Computed values

Compound, System, Functional, Remark, "Log10 of the Eyring rate per bond in s⁻¹ (80 °C, 1 mol/L of etchant)", "Log10 of the Eyring rate per bond in s⁻¹ (160 °C, 1 mol/L of etchant)"
aqueous cleavage of the Hf-O bond of Hf(OH)3-OTi(OH)3 (a cluster model of doped or mixed HfO2) by acid hydrolysis with H3O⁺, "3 further explicit waters, etchant at 1 mol/L, hydrolysis", ωB97M-V/C-PCM//B3LYP-D4, "this method missed its lab check; the change with temperature is unreliable; the metal has fewer neighbors than in many solids, so may react far more easily than its film; the metal may hold too few waters; ωB97M-V's barriers on metals are below measured ones; forms with a further bridge, which can be much lower, were left out", 2.5, 4.2